First-principles data

CdMgSn in P4/nmm was studied in hybrid DFT (HSE06) (remark: doubtful: it includes the strain energy of another functional's geometry), where its formation energy equals -0.06 eV per atom.
Within DFT (PBEsol), LaCeY6Ag4 in I4/mmm is found to have a formation energy of -0.18 eV per atom.
BaCa2Bi2 in P-3m1 was studied in DFT (PBEsol), where its softest optical mode frequency at q = 0 (negative if unstable) equals 53.82 cm^-1.
CaGaAsO in P63mc was studied in r2SCAN+D3(BJ)-ATM, where its ε(0) equals 12.8.
Within HSE06+D3(BJ), AlTe in R3m is found to have a calculated Eg of 1.48 eV.
Within DFT (PBEsol), SrRhP in P-6m2 is found to have a volume of 20.9 Å^3/atom.
BaSr2NiO4 in C2/c (under 7.5 GPa) was studied in revM11, where its net magnetic moment μ equals 0.25 μ_B/atom.
SnHg3Se2Te2 in Fmm2 was studied in MACE-MPA-0 (machine-learned potential), where its volume equals 28.1 Å^3/atom.
Within DFT (r2SCAN), CsSrH2F in P4/mmm is found to have a softest optical mode frequency at q = 0 (negative if unstable) of 44.71 cm^-1, an average ε∞ of 2.742, a static refractive index n(0) averaged over directions of 1.656 and an optical anisotropy Δn (ne − no) of -0.012.
Within HSEsol, delta-tungsten mononitride is found to have a D(E) averaged from about 0.4 eV below to about 0.4 eV above EF of 0.380 states/eV per atom.
indium phosphate in I4_1/amd was studied in DFT (r2SCAN), where its unit-cell parameter a equals 6.683 Å, its c-axis length equals 5.913 Å, its density equals 5.277 g cm⁻³ and its mean NN distance equals 1.652 Å. In the lab, InPO4 (Cmcm) shows a density of 4.9 g/cm³.
Hf3TiC2N2 in P-6m2 was studied in r2SCAN+rVV10, where its D(E) averaged from about 0.2 eV below to about 0.2 eV above EF equals 0.277 states/eV per atom.
Within DFT (PBEsol), Li4AgAu3S4 in C2/m is found to have a K0 of 41 GPa.
Within DFT (PBEsol), Ga5P4As in I-4m2 (lattice fixed to that of Al5P4As) is found to have a calculated Eg (direct) of 1.322 eV. When GaP0.8As0.2 (alloy, F-43m) is measured, the smallest direct gap is 2.44 eV (polycrystal, 1e+17 carriers per cm³, 300 K, electroreflectance).
Ga3Al2BN6 in P3m1 was studied in hybrid DFT (HSE06), where its density equals 4.882 g cm⁻³, its mean NN distance equals 1.825 Å, its unit-cell parameter a equals 3.063 Å, its c-axis length equals 14.98 Å and its d_avg (N site to first-shell neighbours) equals 1.872 Å.
InB5P4As2 in P3m1 was studied in MS0, where its D(E) averaged from about 0.4 eV below to about 0.4 eV above EF equals 0.131 states/eV per atom.
Li7TaO6 in R3 (uniaxial [0001] strain of -1.2%) was studied in G0W0+BSE, where its Eb (lowest direct exciton) equals 1.896 eV, its excitation energy of the lowest-lying bright excitonic state equals 5.287 eV and its n at 589 nm including e–h interaction equals 1.901.
SrYAgSe3 in C2/m was studied in mBEEF, where its effective mass of electrons equals 0.45 mₑ.
Within SOGGA, TiNi5 in Cmmm (uniaxial ε_[001] = -3%, ε⊥ = 0) is found to have a D(E) averaged from about 0.2 eV below to about 0.2 eV above EF of 1.000 states/eV per atom, a ΔE vs. the undeformed cell of 10.24 meV atom⁻¹ and a stress along the uniaxial loading direction (positive for tension) of -9.806 GPa.
Cs2N3I in P4/mbm was studied in hybrid DFT (HSE06), where its formation energy equals -0.65 eV per atom.
In2Al2NSb3 in Pmm2 was studied in DFT-LDA, where its D(E) averaged from about 0.2 eV below to about 0.2 eV above EF equals 0.150 states/eV per atom.
Within DFT (r2SCAN), NaLi3Sr2Te4 in Cm is found to have a formation energy of -1.50 eV per atom.
CN6O in Pnma (under 8 GPa) was studied in r2SCAN+D3(BJ), where its maximum distance from N to its first-shell neighbors equals 1.386 Å and its (V − V0)/V0 equals -23.81 %.
Within DFT (r2SCAN), TiTaNb2C2 in P3m1 is found to have a unit-cell parameter a of 3.107 Å, a c-axis length of 9.886 Å, a density of 8.815 g cm⁻³ and a mean NN distance of 2.175 Å.
Within SCAN, magnesium molybdate in Cmcm (remark: doubtful) is found to have an effective mass of electrons of 3.06 mₑ.
Within PET-OMAD-S (machine-learned potential), hafnium diphosphide in P6/mmm (remark: without LO-TO splitting) is found to have a highest optical phonon frequency at Γ of 266 cm^-1.
Within PET-OMat-S (machine-learned potential), InAlPAs in Cm is found to have a formation energy of -0.38 eV per atom.
Within rev-vdW-DF2, B2 ruthenium aluminide in Pm-3m (uniaxial [001] strain of -2.4%) is found to have a basal-plane resistivity scaling figure of merit (ρ0λ) of 5.729 10⁻¹⁶ Ω m², a product of resistivity and electron mean free path along the c direction of 5.237 10⁻¹⁶ Ω m², a ΔE vs. the undeformed cell of 5.988 meV atom⁻¹ and a stress along the uniaxial loading direction (positive for tension) of -6.075 GPa.
Within optB86b-vdW, In4GaP4Bi in Imm2 is found to have a volume of 27.0 Å^3/atom.
Within DFT (r2SCAN), Ti2VCN2 in Cm (remark: doubtful) is found to have a formation energy of -1.09 eV per atom.
Within DFT (r2SCAN), Ta2GeC in P6_3/mmc is found to have a density of 13.10 g cm⁻³, a mean NN distance of 2.327 Å, a unit-cell parameter a of 3.253 Å, a c-axis length of 12.35 Å and a ⟨d⟩ from the Ge site to its 12 NNs of 2.975 Å.
Within hybrid DFT (HSE06), cubic antiperovskite Ca3AuN is found to have a formation energy of -0.70 eV per atom.